LuNi4B (space group P6/mmm, #191) was studied in r2SCAN, where its hyperbolic window width equals 0.00 eV and its interband ε2 averaged over 800–2500 nm equals 47.

Within r2SCAN, Rh3CuGa2 (space group P-3m1) is found to have an absorptive part of the interband relative permittivity at 0.5 eV of 26, an absorptive part of the interband relative permittivity at 0.75 eV of 21, an absorptive part of the interband relative permittivity at 1 eV of 25, an absorptive part of the interband relative permittivity at 1.25 eV of 19, an absorptive part of the interband relative permittivity at 1.5 eV of 19 and an absorptive part of the interband relative permittivity at 2 eV of 17.

Within r2SCAN, Ti2PdCu2 (space group P4/nmm, #129) is found to have an absorption cross section per particle volume (C_abs/V) for a small sphere immersed in water, 400 to 700 nm of 13 μm²/μm³ and an absorption cross section per particle volume (C_abs/V) for a small sphere immersed in water, 700 to 1350 nm of 4.9 μm²/μm³.

The 119Sn Mössbauer spectrum of ZrPtSn (space group F-43m, #216) was studied in r2SCAN, where its tin isomer shift referenced to SnO2 or CaSnO3 equals 1.49 mm/s and its Sn quadrupole splitting equals 0.00 mm/s.

Pr2Fe17C3 (space group R-3m, #166) was studied in r2SCAN, where its Pr 5d electron count per atom (filled states) equals 2.5, its mean energy of the filled praseodymium 5d states measured from the Fermi level equals -2.76 eV, its Fe 3d electron count per atom (filled states) equals 6.7, its mean energy of the filled iron 3d states measured from the Fermi level equals -2.60 eV, its C 2p electron count per atom (filled states) equals 3.4 and its mean energy of the filled carbon 2p states measured from the Fermi level equals -4.30 eV.

Ca2RhSn8 (space group P4/mmm, #123) was studied in r2SCAN, where its real part of the dielectric function at 633 nm equals -21 and its imaginary permittivity ε″ at 633 nm equals 28.

C7H6OS (space group P-1, #2) was studied in r2SCAN+rVV10, where its cell volume per atom equals 9.8 Å3/atom.

Within r2SCAN+rVV10, Cs2HfCl6 (space group Fm-3m) is found to have a CBM effective mass of 2.30 m_e.